Ti₂CrIr₂NiGa₂ in No. 115
functional: LDA (VWN)
average DOS within approximately ±0.2 eV of the Fermi level: 0.575 states/eV per atom
spin polarisation in the vicinity of the Fermi level: -28.58 %
largest local magnetic moment (spin contribution): 1.193 μB

L12 NbCo₃, uniaxial [001] strain of -0.8%
functional: DFT-r2SCAN
average DOS within approximately ±0.2 eV of the Fermi level: 0.767 states/eV per atom
mean Fermi speed: 2.954 10⁵ m/s
E_strained − E_unstrained: 0.708 meV/atom
applied uniaxial stress (σ > 0 for tension): -2.245 GPa